DFT results

HSEsol predicts that triclinic SnGa8Zn12Cd3Ag8S32 (P1, triclinic) has a net moment of 0.00 μB/atom.
r²SCAN gives delafossite CoCuO2 (R-3m, rhombohedral) a shear modulus of 78 GPa and a Young's modulus of 207 GPa.
HSE predicts that orthorhombic Ti3O3N2 (Cmcm, orthorhombic) has a volume of 11.3 Å³/atom.
r²SCAN gives the orthorhombic Zn11Mg3(1 2 3) surface (Immm, orthorhombic) (remark: on (123), next to Zn) a barrier to splitting gaseous CH4 in r2SCAN of 1.789 eV and a transition-state energy for splitting CH4 in r2SCAN of 1.79 eV.